Calculated properties

| Formula | Space group | System | Functional | Remark | Frequency at which the cumulative κL reaches 50% of its total [THz] | MFP at the 50% point of the phonon thermal conductivity accumulation function [nm] |
|---|---|---|---|---|---|---|
| ZnInGaO4 (indium gallium zinc oxide) | R3m | zinc monovacancy (V_Zn), ordered cell, defect charge -2, defect density 1e20 cm⁻³, relaxation time approximation at 300 K, scattering by free carriers not included | HSE06 (partly with r2SCAN force constants) + T-matrix and Boltzmann transport | the same calculation in r2SCAN missed its lab check on dopants that give free carriers; the defect's scattering is probably a little low; the real, disordered material conducts heat much less well; a lower structure may have been missed; this charge state may not be the stable one | 1.4 | 240 |
| 3C-silicon carbide | - | Fe replacing Si (Fe_Si), charge state +1, 1 unpaired electron, free-carrier scattering neglected, defect concentration 1 × 10²⁰ cm⁻³, T = 300 K, RTA | r2SCAN + T-matrix and Boltzmann transport | this method missed its lab check on dopants that give free carriers; the defect's scattering is probably a little low; leaves out scattering by the defect's spin or reorientation; may not be converged in the phonon mesh | 2.9 | 1100 |
| β-gallium(III) oxide | - | Cr replacing Ga (Cr_Ga), octahedral Ga site, neutral, 3 unpaired electrons, 1e20 defects/cm³, 300 K, relaxation-time approximation | HSE06 (partly with r2SCAN force constants) + T-matrix and Boltzmann transport | the same calculation in r2SCAN missed its lab check; leaves out scattering by the defect's spin or reorientation | 2.2 | 77 |
| MgO (magnesium oxide) | - | B replacing O (B_O), q = +3, B relaxed off-site to a vacancy–interstitial-like geometry, no electron–phonon scattering, defect density 1e20 cm⁻³, T = 300 K, relaxation time approximation | HSE06 (partly with r2SCAN force constants) + T-matrix and Boltzmann transport | the same calculation in r2SCAN missed its lab check on dopants that give free carriers; the defect's scattering is probably a little low | 5.1 | 31 |
| AlN (aluminum nitride) | - | Ce replacing Al (Ce_Al), charge state +1, free-carrier scattering neglected, defect concentration 1 × 10²⁰ cm⁻³, T = 300 K, RTA | HSE06 (partly with r2SCAN force constants) + T-matrix and Boltzmann transport | the same calculation in r2SCAN missed its lab check on dopants that give free carriers; the defect's scattering is probably a little low | 6.7 | 52 |
| cubic diamond (carbon) | - | Na interstitial (Na_i), charge state +1, free-carrier scattering neglected, defect concentration 1 × 10²⁰ cm⁻³, T = 300 K, RTA | HSE06 (partly with r2SCAN force constants) + T-matrix and Boltzmann transport | the same calculation in r2SCAN missed its lab check on dopants that give free carriers; from a small supercell, whose images affect the defect strongly | 4.5 | 3100 |